Simulation summary

AlCrHf (Amm2, no. 38) by r2SCAN => volume 16.9 Å³/atom
SnZnAsP (I212121, no. 24) by HSE06 => calculated band gap 1.14 eV
barium yttrium oxide (Pnma, no. 62) by HSE06 with independent particles, at long wavelengths => long-wave birefringence by independent particles on HSE06's bands 0.020, long-wave refractive index by independent particles on HSE06's bands 1.91
CdC6O2N10H8 (Fdd2) by HSE06 => calculated band gap 5.67 eV
RuNbSb half-Heusler by r2SCAN+rVV10 => density 9.04 g/cm³, energy above competing phases -201 meV/atom, cohesive energy 5.94 eV/atom
Rh2CoAl (Fm-3m), (211) surface by r2SCAN => surface energy 2.33 J/m2
Ni4NaH7 (I4/mmm, no. 139) by r2SCAN, with independent particles => film's extinction coefficient k at 248 nm 0.62, film's refractive index n at 248 nm 1.71
Sc3LaS6 (P21/m, no. 11), (10-1) surface by r2SCAN+rVV10 => surface energy 0.91 J/m2
Al4La (I4/mmm, no. 139) by r2SCAN with the coupling to phonons => Sommerfeld coefficient γ in r2SCAN, with any correction for spin-orbit coupling 9.20 mJ/(mol K²)
K2NaInSb2 (Cmce) by an independent-particle absorption spectrum (r2SCAN+rVV10, shifted to HSE06's gap) => calculated height of the onset of absorption above the band gap 0.12 eV, birefringence at 589 nm 0.491, refractive index at 589 nm 3.85
Al3Ba3N5 (P-1, no. 2) by HSE06 => calculated band gap 2.79 eV
tetragonal YOF (P4/nmm) by r2SCAN => magnetic moment 0.00 μB/atom
KAg3Zn2 (P6/mmm) by r2SCAN => bulk modulus 55 GPa
TaFeMn2O6 (R3, no. 146) by r2SCAN => bulk modulus 173 GPa
Sn2Hg2Ba (P4/nmm, no. 129), (112) surface by r2SCAN => surface energy 0.47 J/m2
Mg3Li2Si2 (R3m, no. 160) by r2SCAN => lattice thermal conductivity along a at 300 K by the Boltzmann equation in r2SCAN 3.28 W/(m K), lattice thermal conductivity along b at 300 K by the Boltzmann equation in r2SCAN 3.28 W/(m K), lattice thermal conductivity along c at 300 K by the Boltzmann equation in r2SCAN 3.58 W/(m K), free path beyond which half of the heat is carried at 300 K by the Boltzmann equation in r2SCAN 25.9 nm, mean lattice thermal conductivity with one isotope of each element at 300 K by the Boltzmann equation in r2SCAN 3.42 W/(m K), share of the heat-carrying phonons' scattering that is by four-phonon collisions at 300 K by the Boltzmann equation in r2SCAN 8.0 %
zinc-blende InAs (F-43m) by HSE06 => calculated band gap 0.43 eV [experiment: band gap 0.36 eV (zincblende, 300 K, direct)]
TiGe2O6 (C2/c, no. 15), (110) surface by r2SCAN => surface energy 0.64 J/m2
TaMgN2 (I41/amd, no. 141) by r2SCAN, from the optical spectrum => plasma energy of the free electrons 5.56 eV
GaMg2AgS4 (I-42m, no. 121) by HSE06 => lattice thermal conductivity along a at 300 K by the Boltzmann equation in HSE06 3.87 W/(m K), lattice thermal conductivity along b at 300 K by the Boltzmann equation in HSE06 3.87 W/(m K), lattice thermal conductivity along c at 300 K by the Boltzmann equation in HSE06 3.45 W/(m K), free path beyond which half of the heat is carried at 300 K by the Boltzmann equation in HSE06 60.4 nm, mean lattice thermal conductivity with one isotope of each element at 300 K by the Boltzmann equation in HSE06 3.77 W/(m K), share of the heat-carrying phonons' scattering that is by four-phonon collisions at 300 K by the Boltzmann equation in HSE06 19.1 %
AlIn3P4 (P-43m, no. 215) by r2SCAN => density 4.23 g/cm³, energy above competing phases 9 meV/atom, cohesive energy 3.50 eV/atom
orthorhombic LaGaO3 (Pnma) by HSE06 => calculated band gap 5.42 eV [experiment: band gap 4.4 eV (orthorhombic perovskite)]
Ga2AlAsSe3 (Cm) by HSEsol => calculated band gap 1.32 eV
Si2Te (Cmcm, no. 63) by Boltzmann equation in r2SCAN+rVV10 => share of the lattice thermal conductivity that is tunnelling between modes at 300 K by the Boltzmann equation in r2SCAN 0.38 %, mean width of the phonons, as a share of their frequency, at 300 K by the Boltzmann equation in r2SCAN 0.78 %